Calculated properties

Task: estimate the HSE06@PBE result for GaAl3As4 (Amm2) (-1.2% biaxial strain in the (100) plane).
Answer: theoretical smallest direct gap 1.831 eV
As measured, unstrained Ga0.25Al0.75As (alloy, F-43m) has a smallest direct gap of 2.42 eV (300 K, Schottky barrier photoresponse).

Task: estimate the SevenNet-0 (machine-learned potential) result for ThPb3 (#221).
Answer: shear modulus (Hill average) 10.52 GPa, Young's modulus (Hill average) 29.84 GPa, elastic constant C11 66.08 GPa, elastic constant C12 58.20 GPa, elastic constant C44 19.79 GPa and Poisson's ratio (Hill average) 0.418